{"formula": "CHCHCHCHCH(a) → CHCHCCHCH(a) + H(a) on the Rh(100) facet", "xc": "optB88-vdW//rev-vdW-DF2", "remark": "the same calculation in rev-vdW-DF2 missed its lab check", "activation barrier relative to the adsorbed reactant [eV]": 0.17}
{"formula": "HCHO(a) → CH2(a) + O(a) on the Ir(100) facet", "xc": "optB88-vdW//rev-vdW-DF2", "remark": "the same calculation in rev-vdW-DF2 missed its lab check", "activation barrier relative to the adsorbed reactant [eV]": 0.70, "transition-state energy referenced to the vapour-phase reactant [eV]": -0.67}
{"formula": "adsorbed N2O → adsorbed NO + adsorbed N on Ru(0001) bearing 3.1 Me-amd ligands per nm²", "case": "1.59 nm² cell, Me-amd: N,N'-dimethylacetamidinate", "xc": "RPBE//rev-vdW-DF2", "remark": "the reactant is unbound in this method, so this means little; the top lies below the separated reactants or products", "activation barrier relative to the adsorbed reactant [eV]": -0.05}